* SnSi4C5 (space group I-4m2), +1.5% biaxial strain in the (001) plane, other dimensions held: DFT-LDA theoretical smallest direct gap 1.181 eV
* Zn2SSe (space group P3m1), +3% biaxial strain in the (11-20) plane: GLLB-SC theoretical smallest direct gap 2.041 eV